Simulation summary

formula & space group & system & functional & result \\
\hline
intermetallic Co$_6$PtNi & C2/m & -1.2% uniaxial strain along [100] & DFT-PBEsol & volume 11.0 Å³/atom \\
intermetallic ZrMnRh$_2$ & P4/mmm & - & SevenNet-l3i5 (machine-learned potential) & B$_0$ 172 GPa \\
CO2 & C2/c & at 3 GPa & DFT (r2SCAN) & electron band mass 0.68 m0 \\
Ti$_4$C$_3$O & Cmmm & - & PBEsol+DMFT & largest local d moment surviving at long times in the paramagnet 0.052 Bohr magnetons; instantaneous d-shell moment (maximum over sites) 1.500 Bohr magnetons; m*/m$_{band}$ 1.119 \\